- hydroxylated (101) face of α-cristobalite SiO₂ with 4.9 OH nm⁻² present as single silanols, band of the Si-O stretch of OH bonded to Si (mixed with the bend of OH bonded to Si; motion of the slab's own bonds; the lower in wavenumber of 2 such; one mode per cell) at the reacting site before the step Zr-O-H* + Hf(NMe2)4 → Zr-O-Hf(NMe2)3* + HNMe2 (earlier: ZrCl4 binds at O-H and loses Cl as HCl, then H2O replaces the grafted group's Cl with OH, releasing HCl (three times)), lateral cell size 1.6 nm²: PBEsol (remark: such values missed their lab check in r2SCAN+rVV10) harm. freq. 937 cm-1